Q: What does GFN1-xTB (tight binding) give for ordered Ga0.75Al0.25As (P3m1)?
A: The volume is 23.4 A^3/atom.